Density, by material and method

NH4ZnBP2O8 (P-1). Measurements give 2.687 g/cm³ (triclinic, X-ray density). Calculations give 2.68 g/cm³ with r2SCAN.

antifluorite K2S. In the lab it is 1805 kg/m³, or 1.805 g/cm³ (287 K) and 1.74 g/cm³ (cubic, 298 K). Calculations give 1.86 g/cm³ with HSEsol, 1.84 g/cm³ with r2SCAN+rVV10, 1.962 g/cm³ with LDA, 1.759 g/cm³ with PBE, 1.869 g/cm³ with PBEsol, 1.801 g/cm³ with r2SCAN and 1.8 g/cm³ with HSE06.

DyAgSe2 (I41md). Measurements give 7.29 g/cm³ (tetragonal, AgYbS2 type, X-ray). Calculations give 7.23 g/cm³ with r2SCAN, 7.23 g/cm³ with r2SCANh, 7.16 g/cm³ with HSE06 and 7.39 g/cm³ with r2SCAN+rVV10.

Na2Sb4O7 (C2/c). Measurements give 4.58 g/cm³. Calculations give 4.53 g/cm³ with r2SCANh and 4.49 g/cm³ with r2SCAN.